DFT results

Experimentally, HfO2 (phase not stated) has a band gap of 5.68 eV (approximate value).
Task: estimate the DD-RSH-CAM with spin-orbit coupling result for o-HfO2 (Pca2_1, no. 29).
Answer: theoretical Eg 7.09 eV

Task: estimate the r²SCAN result for RuGe2(20-1) surface (C2/m, no. 12).
Answer: r²SCAN adsorption energy E_ads of molecularly adsorbed H2O -0.26 eV

Task: estimate the r²SCAN result for NbTi3N4 (Pm-3m, no. 221).
Answer: E_form -1.74 eV per atom

Task: estimate the HSE06 result for 2H-NbLiS2.
Answer: theoretical Eg 1.14 eV

Q: What does r²SCAN+rVV10 give for the (221) surface of YB4 (P4/mbm)?
A: The surface energy per unit area is 2.22 J/m2.

Q: What does the study of a defect (r²SCAN, against HSE06's band edges, with one trapped carrier's self-interaction removed) give for Hf on V's site in Ca7V3N9 (P21/m)?
A: The defect formation enthalpy at mid-gap EF under the growth conditions most favourable to the defect is -0.29 eV.

Task: estimate the r²SCAN result for AuAgSe (C2/m, no. 12).
Answer: minimum site-exchange energy of two unlike atoms 0.43 eV

Task: estimate the r²SCAN result for Cu4Ho3Ge4 (Immm, no. 71) (remark: 4f moments left out).
Answer: net spin moment 0.00 μB per atom

Task: estimate the HSE06 result for La24Ti7SbO48 (Cm).
Answer: theoretical density 5.83 g/cm3 and energy above the convex hull of competing phases 80 meV atom⁻¹

Task: estimate the r²SCAN result for Zr3TiAs4 (P3m1).
Answer: bulk modulus B 126 GPa

Q: What does r²SCAN give for Zr10Si3Sb3F (P-62m, no. 189) (spin-restricted)?
A: The average volume per atom is 20.3 Å^3/atom.

Task: estimate the r²SCAN result for CaNi2Ge (P63/mmc).
Answer: net spin moment 0.00 μB per atom

Task: estimate the r²SCAN result for the (100) surface of Sc2AgAl (P4/mmm).
Answer: surface energy per unit area 1.55 J/m2

Q: What does r²SCAN give for RuCaO4 (Cmcm, no. 63)?
A: The theoretical density is 4.44 g/cm3, the energy above the convex hull of competing phases is 109 meV atom⁻¹, the energy of cohesion is 4.99 eV per atom and the DOS at the Fermi level is 0.47 per eV per atom.

Task: estimate the r²SCAN+rVV10 result for Hf3GaN2(10-12) surface (P6_3/mmc, no. 194).
Answer: E_vac − EF 3.57 eV

Task: estimate the the free ion's multiplets result for Ti2NpO6 (C2/m, no. 12).
Answer: effective magnetic moment of the free f ion at room temperature 3.8 Bohr magnetons

Q: What does HSE06 give for TaYbSr2O6 (P2_1/c, no. 14)?
A: The theoretical lowest direct bandgap is 5.18 eV.

Task: estimate the r²SCAN+U result for MnMg2SbO6 (P1, no. 1).
Answer: E_form -2.33 eV per atom

Task: estimate the r²SCAN result for W16RuSc15N48 (P1, no. 1) (remark: the magnetic order is undecided).
Answer: site magnetic moment (max.) 0.64 Bohr magnetons, saturation magnetization 0.01 T and energy gain of the FM state over the most stable alternative spin configuration 0.0 meV per magnetic atom

Q: What does r²SCAN give for Fe5Pt3 (Cmmm)?
A: The net spin moment is 2.06 μB per atom.

Q: What does r²SCAN give for MgZr3N4 (Pm-3m)?
A: The average volume per atom is 11.7 Å^3/atom.

Task: estimate the r²SCAN+U result for Ni4Y7SbF32 (Cm, no. 8) (remark: the magnetic order is undecided).
Answer: site magnetic moment (max.) 1.74 Bohr magnetons, saturation magnetization 0.00 T and energy gain of the FM state over the most stable alternative spin configuration -1 meV per magnetic atom

Q: What does r²SCAN give for Ca4RuN4 (P-1)?
A: The E_form is -0.78 eV per atom.

Q: What does RPBE give for Ru3W(0001) surface (P-6m2, no. 187)?
A: The nitrogen adsorption energy calculated with the RPBE functional is -0.90 eV.

Task: estimate the r²SCAN result for AuRh3La6 (Amm2, no. 38).
Answer: theoretical density 8.28 g/cm3, energy above the convex hull of competing phases 66 meV atom⁻¹, energy of cohesion 4.98 eV per atom and DOS at the Fermi level 0.64 per eV per atom

Q: What does r²SCAN give for a neutral Se vacancy in K2SnSe3 (P21/c)?
A: The change in total cell magnetization due to one vacancy is 0.00 Bohr magnetons.

Task: estimate the PBEsol result for ZnAuPd6 (Fm-3m, no. 225).
Answer: bulk modulus B 193 GPa

Task: estimate the learned potential, on a structure that it relaxed and DFT didn't result for Al2Co3B2(061) surface (Cmmm, no. 65) (slab: large).
Answer: ΔE_O* (MLFF energy and relaxation, not DFT-relaxed) -1.01 eV

Task: estimate the r²SCAN+rVV10 result for the (131) surface of ThSnGe (Cmcm).
Answer: E_vac − EF 3.84 eV

Task: estimate the r²SCAN+rVV10 result for Th3P4-type La3Te4(332) surface.
Answer: surface energy per unit area 0.71 J/m2

Task: estimate the r²SCAN, against HSE06's band edges result for Se at an interstitial site in SnSi2O6 (C2/c, no. 15).
Answer: position of the defect's donor level below E_CBM 2.05 eV, acceptor ionization energy 4.40 eV and ionisation energy of the defect's deepest level with respect to the closer band edge 2.53 eV

Task: estimate the r²SCAN result for Zn3Pt2Sm (P6/mmm, no. 191).
Answer: bulk modulus B 133 GPa